| crystal | system | method | remark | result |
|---|---|---|---|---|
| the reaction MoO2Cl2* → MoOCl2* + O* on Mo(110) precovered with 3.6 CH3 per nm² | 1.12 nm² cell | rev-vdW-DF2 | - | Mo-O distance in the transition state (breaking bond) 2.76 Å; magnitude of the transition state's imaginary frequency (rigid slab) 81 cm-1; net Bader charge on the adsorbate in the transition state -2.15 e |
| surface reaction MoO(NH2)(OH)(ads) + H(ads) → MoO(NH2)(ads) + H2O(ads) on Mo/N-terminated β-Mo2N(001) | - | rev-vdW-DF2 | the saddle is only one stage's, and another may be higher; a much lower path may exist; DFT didn't follow the whole path | Mo-O distance in the transition state (breaking bond) 2.14 Å; O-H distance in the transition state (forming bond) 1.39 Å; magnitude of the transition state's imaginary frequency (rigid slab) 805 cm-1; net Bader charge on the adsorbate in the transition state -0.40 e; zero-point correction to the forward barrier 0.05 eV |
| MoO2* → MoO* + O* on Si-terminated tetragonal MoSi2(112) with 12.1 O/nm² preadsorbed | cell cross-section 1.24 nm^2 | rev-vdW-DF2 | the layer has a lower arrangement that the search missed; the surface itself rearranges; the layer rearranges into a higher form than its reference, and a lower one may exist; may include a further rebuilding of the surface | Mo-O distance in the transition state (breaking bond) 2.94 Å; magnitude of the transition state's imaginary frequency (rigid slab) 87 cm-1; net Bader charge on the adsorbate in the transition state -1.96 e; zero-point correction to the forward barrier -0.02 eV |